Calculations on SnGeSi₁₀ (space group Pm, No. 6) with DFT-PBE (remark: doubtful: it includes the strain energy of another functional's geometry) yield an energy relative to the composition-weighted average of GeSi₅ and SnSi₅ in their P2/m forms of 0.668 meV/atom.